First-principles data

polar orthorhombic (Pca21) HfO2 with Ce on 6.25% of the cation sites, (111) film at +1% biaxial strain, one quasi-random Hf30Ce2O64 cell, uniform polarization reversal with the polar and spacer layers swapping roles by DFT (PBEsol) (remark: not checked against measurements) → end-point energy difference of the switching path (final minus initial) at fixed dopant arrangement 0.0 meV per formula unit, spontaneous polarization Ps (half the switched charge along c) 49.6 μC cm⁻²
wurtzite-structure AlN with 50% of its cation sites occupied by Cr, fully relaxed, one Al₂₄Cr₂₄N₄₈ SQS, uniform switching through the layered hexagonal (P6_3/mmc) structure by r2SCAN+rVV10 (remark: not checked against measurements; an electronic state is unsure; a structure has almost no gap, so the k-mesh may be too coarse) → end-point energy difference of the switching path (final minus initial) at fixed dopant arrangement 0.1 meV per formula unit